Q: What does PBEsol give for diffusion of the pair of substitutional O and a vacancy on N sites along the Σ5 (310)[001] symmetric tilt grain boundary in rock-salt TiN (remark: not checked against measurements)?
A: The ΔE$_{seg}$ (reference: same defect in bulk TiN, negative = segregation favored) is -1.04 eV.